HSE06 predicts that a C atom (bonded to 4 Si at 1.84 to 1.89 Å; 1.9 Å from the defect's centre; 0.3 Å into the 4H-SiC from the interface) at a Si dangling bond (backed by three C) (charge 0; spin moment 1 μB; 0.3 Å into the 4H-SiC from the interface) in a stack of SiO2 on 4H-SiC(1-100) (remark: one small model of the interface) has an IAO partial charge on C in the ground state of -1.11 e.